{"compound": "M-phase (P21/c) Hf0.5Zr0.5O2 (010) film with 6 layers of metal ions and vacuum on both sides", "system": "Hf and Zr in alternate planes, with 1 HCl taken up on each face per 27 Å² cell", "method": "HSE06 on r2SCAN+rVV10 geometries", "remark": "not checked against measurements; sensitive to the arrangement of H; the k-mesh can miss a band edge", "electron affinity (from the bulk band edge, face with the higher vacuum level) [eV]": 3.76, "electron affinity (from the bulk band edge, face with the lower vacuum level) [eV]": 3.71}